Calculated properties

Task: estimate the r²SCAN+rVV10 result for Ba-doped monoclinic Hf0.25Zr0.75O2 (P21/c) with Ba on 3.12% of cation sites and charge-compensating vacancies on 1.56% of O sites (stress-free, one quasi-random Zr24Hf7BaO63 cell).
Answer: ECN(Ba) 5.8, mean bond distance of Ba to its bonded neighbours 2.552 angstrom, ECN(Zr) 6.6, mean bond distance of Zr to its bonded neighbours 2.139 angstrom, ECN(Hf) 6.7 and mean bond distance of Hf to its bonded neighbours 2.130 angstrom

Q: What does PW6B95-D3(BJ)//ωB97X-D3(BJ) give for the pre-reactive complex for the protonolysis reaction Ta(NH2)2Br3 + NH3 → Ta(NH2)3Br2 + HBr in the gas phase (singlet) (remark: not checked against measurements)?
A: The enthalpy at 298 K with respect to the infinitely separated reactants is -101.1 kJ mol⁻¹.